First-principles data

Task: estimate the rev-vdW-DF2 result for the band of the bend of SiH bonded to Ge and two Si (2 modes per cell) at the reacting site after the step B2H6(g) → BH3* + BH3(g) (at two bonded surface atoms (bare Ge and bare Ge)) on otherwise H-terminated Si(110) (cell area 1.3 nm²) (remark: the product may have lower forms).
Answer: harmonic wavenumber (intensity-weighted mean) 606 cm-1

Task: estimate the PW6B95-D3(BJ)//ωB97X-D3(BJ) result for the product complex of the gas-phase ligand exchange VOCl3 + AlI3 → VOCl2I + AlClI2 (singlet) (remark: not checked against measurements).
Answer: enthalpy at 298 K relative to the separated reactants -86.2 kJ/mol

Q: What does spin-polarized r²SCAN+rVV10 on geometries relaxed without spin give for a shorted capacitor of tetragonal (P4mm) BaTiO3 (001) on SrO-ended SrRuO3(001) and under Au(001) (17 cation layers ending in TiO2, cubic perovskite SrRuO3 and fcc Au coherently strained to the film, ideal abrupt interfaces, single-domain, P ↓ spontaneously reversed from P ↑) (remark: the same calculation in HSE06 missed its lab check; sensitive to the k-mesh; a band edge is near the Fermi level in r2SCAN+rVV10, so carriers may spill into the film)?
A: The electron barrier (interface that the polarization points away from) is 0.15 eV, the electron barrier (interface that the polarization points toward) is 0.12 eV, the hole barrier (interface that the polarization points away from) is 2.07 eV and the hole barrier (interface that the polarization points toward) is 2.11 eV.

Task: estimate the r²SCAN with semicore states result for an O atom (bonded to 3 In and 1 Ga at 1.88 to 2.36 Å) (the higher in coupling of 2 such) in non-crystalline In-Ga oxide of metal composition In:Ga = 1:1 (melt-quench model no. 7, without defects) (remark: such values missed their lab check; a learned potential made the glass).
Answer: quadrupole coupling C_Q of ¹⁷O 3.91 MHz

Task: estimate the PBEsol on HSE06 geometries result for a La–W defect pair (La_Hf–W_Hf) in monoclinic HfO2 (charge -2, spin 3/2, about C1 symmetry, nucleus: Hf with 7 O at 2.03 to 2.27 Å, 3.35 Å from the atom with the most spin).
Answer: net spin on the atom (in its Voronoi cell) 0.021 electrons

Q: What does transition-state theory on RPBE//r²SCAN+rVV10 give for the etch step (*N)2SiCl2 + HF(g) → (*N)SiCl2F + *NH (HF breaking the Si-N back bond; once the site has reacted with 1 HCl; the site also has a dative bond to *NH2) on β-Si3N4(0001) with 6.0 Cl and 6.0 NH per nm² (1.50 nm² cell) (remark: r2SCAN+rVV10 missed its lab check on barriers; a barrierless path may exist; includes the relief of any strain from the step before)?
A: The log10 of the rate of crossing the barrier in s⁻¹ (from the gas at 1 Torr, per free site, 25 °C) is -16.6, the log10 of the rate of crossing the barrier in s⁻¹ (from the gas at 1 Torr, per free site, 250 °C) is -8.6 and the log10 of the rate of crossing the barrier in s⁻¹ (from the gas at 1 Torr, per free site, 600 °C) is -4.3.

Task: estimate the B3LYP-D4/C-PCM with no outer waters result for [Fe(C2H4NO2)(OH)(H2O)3] in water (octahedral, quintet, ligand bound by 1 amine N and 1 carboxyl O; ligand, in any protonation state: glycinate).
Answer: O-H bond length of the most positive H 0.970 Å, zero-point energy 401.7 kJ/mol and coordination number of Fe 6

Q: What does r²SCAN+rVV10 give for perovskite BaTiO3:Nd,Al (4 Nd_Ba + 4 Al_Ti per 8 f.u.) (monoclinic Cc, single special quasirandom structure at zero stress, pseudocubic axes a ≤ b ≤ c) (remark: this method missed its lab check)?
A: The soft-mode frequency along a is 86 cm-1, the soft-mode frequency along b is 86 cm-1, the soft-mode frequency along c is 68 cm-1, the soft-mode share of the ionic permittivity along a is 0.11, the soft-mode share of the ionic permittivity along b is 0.11 and the soft-mode share of the ionic permittivity along c is 0.12.

Task: estimate the RPBE on r²SCAN geometries result for Sb on the Ti site in titanium silicide TiSi2 [Cmcm] (remark: not checked against measurements).
Answer: solution energy (against bulk Sb and bulk Ti) 5.94 eV

Task: estimate the HSE06 ΔSCF on r²SCAN+rVV10 geometries result for a Ta atom (bonded to 4 N, and to O of the surface) of intact adsorbed Ta(NtBu)(NEt2)3 on bare α-Al2O3(0001) (coverage 0.73 per nm²) (remark: not checked against measurements; partly dissociated, with a bond stretched by over 18%; less sure for a transition metal in a compound).
Answer: core-level Ta 4f7/2 binding-energy shift (relative to Ta bonded to 4 N in gaseous Ta(NtBu)(NEt2)3) 1.24 eV

Q: What does ωB97M-V//ωB97X-D3(BJ) give for gaseous V(OH)(OEt)3 (name: triethoxo(hydroxo)vanadium)?
A: The V 3d share of the extra electron's orbital in the relaxed anion is 71 %, the O 2p share of the extra electron's orbital in the relaxed anion is 23 %, the share of the extra electron's orbital in the relaxed anion that lies outside the free atoms' occupied shells is 5 % and the root-mean-square radius of the extra electron's orbital in the relaxed anion is 1.3 Å.

Task: estimate the r2SCAN meta-GGA result for interstitial Be at the core of the 30° Shockley partial dislocation with In core atoms in indium phosphide InP [F-43m] (Burgers vector 1/6⟨112⟩, line along ⟨110⟩, glide plane (111), core structure: glide set, with its core atoms paired along the line, one defect per 16.7 Å of line) (remark: this method missed its lab check in Si; the core shifts or is rebuilt, so it depends on the defects' spacing; includes the potential of a charged line, which depends on the cell).
Answer: binding energy to the dislocation (positive if they attract, charge +2) 1.11 eV

Q: What does DFT (PBEsol) give for the Co-Fe compound CoFe [Pm-3m] (under uniaxial tension along [100], all other stress components relaxed)?
A: The Young's modulus (at small strain) is 159 GPa.

Q: What does r2SCAN meta-GGA give for an O atom (bonded to 2 In, 1 Ga and 1 Zn; to 2 In and 1 Ga without the defect; 2.64 Å from the defect) at interstitial H (charge -1; as H on metal; nearest metals In at 1.7 Å, Ga at 2.5 Å, Ga at 3.1 Å, Ga at 3.1 Å and In at 3.2 Å) in non-crystalline In–Ga–Zn oxide with [In]:[Ga]:[Zn] = 1:2:1 (remark: not checked against measurements; a learned potential made the glass; usually not the lowest form at this charge; without the cell's charged background, about 0.2 eV higher per unit of positive charge; with the core hole its sign may differ)?
A: The initial-state O 1s binding-energy shift (relative to its element's mean in the defect-free film) is 0.30 eV and the initial-state O 1s binding-energy shift (relative to the same atom without the defect) is -0.19 eV.

Task: estimate the HSE06 ΔSCF on r²SCAN+rVV10 geometries result for a C atom (bonded to 3 H and Al; one of 2 alike) of intact adsorbed AlMe2(OiPr) on bare GaN(10-10) surface (1.01 nm⁻² coverage) (remark: not checked against measurements; at best metastable, as a reacted form is lower).
Answer: core-level C 1s binding-energy shift (relative to C bonded to 3 H and Al in gaseous AlMe2(OiPr)) -1.83 eV

Q: What does RPBE give for diffusive transport of ruthenium along the Σ3[1-10](112) symmetric tilt GB in molybdenum (bcc) (remark: the same calculation in r2SCAN missed its lab check)?
A: The activation energy including any defect formation (along [1-10]) is 3.53 eV, the activation energy including any defect formation (along [11-1]) is 3.56 eV, the activation energy in the easiest direction minus the bulk's is 0.04 eV and the activation energy in the easiest direction minus the bulk's, plus the segregation energy is -0.37 eV.